ZnN [F4̄3m, #216], using the CoN cell parameters / WC / DOS near EF (about ±0.2 eV): 0.607 states/eV per atom / average Fermi velocity: 5.460 10⁵ m/s
B19 VPt, under 5 GPa pressure / PBEsol / DOS near EF (about ±0.2 eV): 0.953 states/eV per atom / average Fermi velocity: 3.226 10⁵ m/s
ScNb₄Fe₅ [P4/mmm, #123], uniaxial strain ∥ [100]: +2.4%, transverse dimensions constant / r²SCAN / DOS near EF (about ±0.2 eV): 0.722 states/eV per atom / electron spin polarization in an energy window around EF: 44.11 % / largest single-site spin moment (m_max): 1.695 μB
Ba₂CoSeO₆ [Fm3̄m, #225] / r²SCAN / DOS near EF (about ±0.2 eV): 0.587 states/eV per atom / electron spin polarization in an energy window around EF: -98.71 % / largest single-site spin moment (m_max): 2.582 μB
ErZrCo₂ [Amm2, #38] / HSE06 / DOS near EF (about ±0.2 eV): 0.561 states/eV per atom / electron spin polarization in an energy window around EF: 8.39 % / largest single-site spin moment (m_max): 2.840 μB
Zr₃O [P6₃22, #182] / TASK / DOS near EF (about ±0.2 eV): 0.540 states/eV per atom
Sc2Cr2CSi2 [C2/m], at 4 GPa / LDA / DOS near EF (about ±0.2 eV): 0.389 states/eV per atom
TiTaCu₅Pt [Pmm2, #25], biaxially strained by -1.2% in the (001) plane / PBEsol / DOS near EF (about ±0.2 eV): 0.671 states/eV per atom / E(ε) − E(0): 2.989 meV/atom / average in-plane stress (tensile positive): -3.128 GPa
V₂Pd₃ [I4/mmm, #139] / r²SCAN / DOS near EF (about ±0.2 eV): 0.970 states/eV per atom
MgCd₃Se₃Te [Pmm2, #25], biaxially strained by -1% in the (001) plane / r²SCAN (remark: doubtful: the average over energy may be far from the value at the Fermi level itself, and can even change the other way) / DOS near EF (about ±0.2 eV): 0.091 states/eV per atom
BaPtIrGe2 [I-4m2] / HSE06 / DOS near EF (about ±0.2 eV): 0.306 states/eV per atom
antimony (Sb) [Im3̄m, #229] / vdW-DF / DOS near EF (about ±0.2 eV): 0.710 states/eV per atom / average Fermi velocity: 12.69 10⁵ m/s
AuPd₃ [Cmmm, #65], under 4.5 GPa pressure / HSE06 / DOS near EF (about ±0.2 eV): 1.039 states/eV per atom / average Fermi velocity: 3.445 10⁵ m/s
Sr₂PtCoSi₂ [P4̄m2, #115], biaxially strained by +1.6% in the (001) plane / LDA / DOS near EF (about ±0.2 eV): 0.643 states/eV per atom / average in-plane stress (tensile positive): 1.386 GPa
IrSn₂ [Fm3̄m, #225], +1.6% equibiaxial strain in (001), other strain components zero / LAK / DOS near EF (about ±0.2 eV): 0.403 states/eV per atom / average Fermi velocity: 8.030 10⁵ m/s
Ti₆O [P3̄1m, #162], biaxially strained by -2.4% in the (112̄0) plane / HSE06 / DOS near EF (about ±0.2 eV): 0.449 states/eV per atom / E(ε) − E(0): 16.53 meV/atom / average in-plane stress (tensile positive): -7.474 GPa